First-principles data

TiIrRhPt (Pmmm) was studied in BLYP (remark: doubtful: it includes the strain energy of another functional's geometry), where its ΔE_mix vs. P4/mmm TiIrPt2 and P4/mmm TiIrRh2 equals -30.32 meV/atom.

Within SCAN, Sc2Te3 (P21/m) (remark: doubtful) is found to have an electron band mass of 0.63 m0.

RbTlGe2Cl6 (R3) was studied in DFT-PBEsol, where its D_calc equals 3.721 g/cc, its average nearest-neighbor distance ⟨dNN⟩ equals 2.590 Å, its lattice parameter a equals 7.520 Å, its cell parameter along the c axis equals 17.71 Å and its ⟨dNN⟩ (Ge site, 6-fold coordination) equals 2.673 Å.

InGeSbSe4 (R3m) ([11-20], [0001] shear strain component = +4.5%) was studied in hybrid DFT (HSE06), where its calculated VBM–CBM gap equals 0.2 eV.

Within r2SCAN+rVV10, LiMn3S4F2 (P-3m1) (+1% uniaxial strain parallel to [11-20]) is found to have an atomic volume of 16 Å3/atom.

Within hybrid DFT (HSE06), Y2CuGa (Fm-3m) is found to have an atomic volume of 22 Å3/atom.

Within DSH, CuPN2 (I-42d) (ε = +2.4% along [001], all other strain components zero) is found to have a calculated minimum direct band gap of 4.561 eV.

ZrMoTiTe6 (R3) was studied in hybrid DFT (HSE06), where its DOS near EF (about ±0.4 eV) equals 0.252 states/eV per atom, its spin polarization near the Fermi level equals 36.50 % and its highest spin magnetic moment among all atomic sites equals 2.124 μB.